DFT results

formula  symmetry  system  theory  remark  ΔE relative to P63mc [meV atom⁻¹]
wurtzite tin monocarbide  -  hexagonal wurtzite as starting point  DFT (r2SCAN)  -  -1.25
molybdenum mononitride (MoN)  P6_3/mmc, No. 194  -  optB88-vdW  doubtful: it includes the strain energy of another functional's geometry  14.16
carborundum (SiC)  P-6m2, No. 187  -  DFT (r2SCAN)  doubtful: it includes the strain energy of another functional's geometry  1480
zincblende tungsten mononitride  -  -  SCAN  doubtful: it includes the strain energy of another functional's geometry  477.3
zincblende silver monoiodide  -  -  DFT (r2SCAN)  doubtful: it includes the strain energy of another functional's geometry  -4.56
wurtzite germanium carbide  -  hexagonal wurtzite as starting point  rSCAN  -  3.81
stannic sulfide (SnS2)  P6_3/mmc, No. 194  -  DFT (r2SCAN)  doubtful: it includes the strain energy of another functional's geometry  322.9
wurtzite zinc monosulfide  P6_3mc, No. 186  hexagonal wurtzite as starting point  DFT-LDA  doubtful: it includes the strain energy of another functional's geometry  1.37
gallium monotelluride (GaTe)  R3m, No. 160  -  PBE+D3(BJ)  -  -1.69
magnesium monosulfide (MgS)  R3m, No. 160  -  r2SCAN+D3(BJ)  -  -1.27